Computed values

formula; case; method; remark; result
Sn(NMe2)4 adsorbed on Si(111), with one H on each top Si atom; adsorbed without dissociation, 0.87/nm²; RPBE-D3//r2SCAN+rVV10; not checked against measurements; ΔE_ads (negative means binding) -0.48 eV
SiHCl₃ adsorbate on the (101) surface of α-cristobalite SiO₂ bearing 2.4 Me3SiO– and 2.4 OH groups per nm²; adsorbed without dissociation, 0.61/nm²; RPBE-D3//r2SCAN+rVV10; "not checked against measurements; one of several forms of this termination"; ΔE_ads (negative means binding) -0.38 eV
N₂O adsorbate on the clean (111) surface of iridium; adsorbed without dissociation, 0.98/nm²; r2SCAN+rVV10; "this method missed its lab check; at best metastable, as a reacted form is lower in r2SCAN+rVV10"; ΔE_ads (negative means binding) -0.60 eV
SiCl₄ on 4H-SiC(0001̄) terminated by one H atom per surface C atom; adsorbed without dissociation, 1.02/nm²; rev-vdW-DF2//r2SCAN+rVV10; not checked against measurements; ΔE_ads (negative means binding) -0.33 eV
TaCl₅ adsorbed at the fluorinated (0001) face of α-Al₂O₃, 15.3 bridging F per square nanometre; adsorbed without dissociation, 0.73/nm²; r2SCAN+rVV10; not checked against measurements; ΔE_ads (negative means binding) -0.38 eV
chd adsorbed on Si-terminated tetragonal WSi2(112); chd: 1,3-cyclohexadiene; r2SCAN+rVV10//rev-vdW-DF2; the same calculation in rev-vdW-DF2 missed its lab check; "binding energy to the surface (negative if bound) -2.31 eV; formation energy relative to CH₄(g) and H₂(g) 5.08 eV"
Ti(OMe)4 adsorbed on fluorinated monoclinic HfO2(-111), with 18.3 F per nm²; coverage 0.76 per nm², intact; HSE06-D3//r2SCAN+rVV10; "not checked against measurements; counts from the monomer, though the vapour can be largely dimers; the surface is metastable, as it has a lower form; a bond of the surface opens"; ΔE_ads (negative means binding) -2.41 eV
CH₃CN adsorbate on Mo(110); -; optB88-vdW//rev-vdW-DF2; the same calculation in rev-vdW-DF2 missed its lab check; "binding energy to the surface (negative if bound) -3.10 eV; formation energy taking CH₄(g), NH₃(g) and H₂(g) as reference states 0.19 eV"
TiCl₄ on the bare (111) surface of bixbyite Y₂O₃; adsorbed without dissociation, 0.52/nm²; RPBE-D3//r2SCAN+rVV10; "not checked against measurements; at best metastable, as a reacted form is lower in r2SCAN+rVV10"; ΔE_ads (negative means binding) -3.16 eV
CH₂NH adsorbed on the Ni/Si termination of NiSi(111); -; RPBE//rev-vdW-DF2; the same calculation in rev-vdW-DF2 missed its lab check; "binding energy to the surface (negative if bound) -1.69 eV; formation energy taking CH₄(g), NH₃(g) and H₂(g) as reference states 0.76 eV"
Al(CH₃)₃ on the CH₃-modified RuAl(100) slab (aluminum termination, initial CH₃ surface density 2.8 per nm²); in-plane cell area 1.07 nm²; r2SCAN+rVV10//rev-vdW-DF2; the same calculation in rev-vdW-DF2 missed its lab check on clean surfaces; "binding energy to the surface (negative if bound) -1.86 eV; change in adsorption energy relative to the clean surface (positive = weaker binding) -0.15 eV"
atomic S adsorbed on bare anatase TiO2(101); coverage 0.86 per nm²; rev-vdW-DF2//r2SCAN+rVV10; not checked against measurements; ΔE_ads (negative means binding) -1.98 eV
Pt(MeCp)Me3 adsorbed on bare θ-TaN(0001), ending in Ta; adsorbed without dissociation, 1.12/nm²; vdW-DF2; "the same calculation in r2SCAN+rVV10 missed its lab check; partly dissociated, with a bond stretched by over 18%; the surface is metastable, as it has a lower form; at best metastable, as a reacted form is lower in r2SCAN+rVV10"; ΔE_ads (negative means binding) -1.27 eV
NH₃ on NH-terminated TiN(111), with 1 ML NH in the next-layer N sites; adsorbed without dissociation, 1.08/nm²; rev-vdW-DF2; "not checked against measurements; an idealized termination"; ΔE_ads (negative means binding) -0.20 eV
CF₂ adsorbed on NH₂/NH₃-terminated GaN(0001), 3 NH₂ and 1 NH₃ per 4 top Ga atoms; adsorbed without dissociation, 0.95/nm²; RPBE-D3//r2SCAN+rVV10; "not checked against measurements; the slab has an unscreened polarization field; at best metastable, as a reacted form is lower in r2SCAN+rVV10"; ΔE_ads (negative means binding) -0.46 eV
Ti(OiPr)4 adsorbed on bare Ru(0001); adsorbed without dissociation, 0.63/nm²; rev-vdW-DF2; the same calculation in r2SCAN+rVV10 missed its lab check; ΔE_ads (negative means binding) -2.70 eV
CH3CHCH2 adsorbed on Al-terminated γ-TiAl(110); -; rev-vdW-DF2; this method missed its lab check; "binding energy to the surface (negative if bound) -0.41 eV; formation energy relative to CH₄(g) and H₂(g) 2.43 eV"
Si(nPr)(OMe)3 adsorbed on β-Si3N4(0001) with 6.0 NH2 and 6.0 NH per nm²; adsorbed without dissociation, 0.67/nm²; r2SCAN+rVV10; not checked against measurements; ΔE_ads (negative means binding) -0.77 eV
AsH₃ adsorbed on a bare Cu₂O(111) slab; adsorbed without dissociation, 0.81/nm²; r2SCAN+rVV10; "not checked against measurements; distant slab atoms move, so it may depend on the cell's size; the surface is metastable, as it has a lower form"; ΔE_ads (negative means binding) -1.31 eV